When CaMgAu2Ga [I-4m2] is calculated with r2SCAN meta-GGA, the crystallographic density D$_x$ is 8.312 g/cc, the mean NN distance is 2.786 angstrom, the length of lattice vector a is 4.168 angstrom, the unit-cell parameter c is 12.14 angstrom and the mean bond length between the Ga site and its 8 nearest neighbours is 2.809 angstrom.